{"formula": "cuspidine-type Sr4Si2O7F2", "xc": "DFT-r2SCAN", "V/N [Å³/atom]": 15.6}
{"formula": "LaMnPdSi2", "sg": "I-4m2", "xc": "DFT-r2SCAN", "V/N [Å³/atom]": 18.4}
{"formula": "Ba2Rh2In3", "sg": "C2/m", "xc": "DFT-r2SCAN", "V/N [Å³/atom]": 26.4}
{"formula": "Na3Pa2NbN6", "sg": "C2/m", "xc": "DFT-r2SCAN", "V/N [Å³/atom]": 14.3}